Calculated properties

Q: What does transition-state theory on ωB97M-V//r2SCAN+rVV10 give for the reaction N-H* + TiBr4 → N-TiBr3* + HBr on a-Si₃N₄ surface bearing 4.3 NH₂ groups and 4.3 NH groups per nm² (1.16 nm² cell, gas at 10 Pa) (remark: r2SCAN+rVV10 missed its lab check on sticking probabilities; its edge-sharing tetrahedra may be unusually reactive; one patch of a glass that a learned potential made; the saddle may be that of another motion; the slab has a lower form)?
A: The log10 of the reactive sticking probability at 250 °C is -0.5.

Task: estimate the r2SCAN on HSE06 geometries result for Ni substituting for Hf (Ni_Hf) in monoclinic hafnium dioxide (P2₁/c, monoclinic) (charge -2, spin 1, about C1 symmetry, nucleus: O with 3 Hf at 2.10 to 2.19 Å and 1 Ni at 2.20 Å, 2.2 Å from the atom with the most spin) (remark: in a test radical the isotropic part was over 25% off the all-electron value).
Answer: ¹⁷O A_iso -17.1 MHz and axial component of the ¹⁷O hyperfine tensor, (A∥ − A_iso)/2 -3.38 MHz

Q: What does HSE06 on r2SCAN geometries give for the intrinsic-type stacking fault on the (111) plane of cubic gallium(III) phosphide (F-43m, cubic) (under 2% compressive biaxial strain in the plane) (remark: not checked against measurements)?
A: The fault energy per unit area is 24.8 mJ/m².

Task: estimate the HSE06 on r2SCAN+rVV10 geometries result for cation-codoped polar orthorhombic Hf₀.₅Zr₀.₅O₂ containing La (6.25% of cation sites) and Ta (6.25% of cation sites) (stress-free, one quasi-random Hf14Zr14La2Ta2O64 cell, uniform polarization reversal with oxygen crossing the cation planes, through Pbcm) (remark: not checked against measurements).
Answer: transition-state energy for polarization switching, relative to the initial polar state 164.3 meV per formula unit